First-principles data

## PdAu5Cu8 (Cmmm)
DFT (LDA) results
remark: doubtful: it includes the strain energy of another functional's geometry
alloy formation enthalpy from the I4/mmm parent compounds Au3Cu4 and Pd3Cu4: -1.335 meV/atom

## BaYIn2 (P4/mmm), neutral Y-on-In antisite, 32-atom cell, from the pure elements
PET-MAD-S 1.6 (machine-learned potential) results
E_form: 1.6 eV